DFT results

Formula & Symmetry & Functional & r²SCAN energy gap with spin-orbit interaction [eV] \\
\hline
C6H7NO3 & P21/m & r2SCAN+SOC & 3.40 \\
Cs₂Ag₂ZrS₄ & #21 & r2SCAN+SOC & 2.50 \\
C₆H₄Cl₄GaNSTe & #2 & r2SCAN+SOC & 1.10 \\
BaLa2BeO5 & P21/c & r2SCAN+SOC & 4.42 \\
Rb5GaBr6 & C2/m & r2SCAN+SOC & 4.29 \\
barium magnesium pyrophosphate (BaMgP₂O₇) & #14 & r2SCAN+SOC & 6.18 \\
Ag₂CdTiS₄ & #121 & r2SCAN+SOC & 1.05 \\
SnGe₂Se₂S & #36 & r2SCAN+SOC & 1.27 \\
Cu3TaTeSe3 & R3m & r2SCAN+SOC & 1.50 \\
AgAlSnS₄ & #82 & r2SCAN+SOC & 2.02 \\
NaSrInBr₄ & #74 & r2SCAN+SOC & 3.05 \\
cesium hexabromotantalate(V) (CsTaBr₆) & #216 & r2SCAN+SOC & 2.04 \\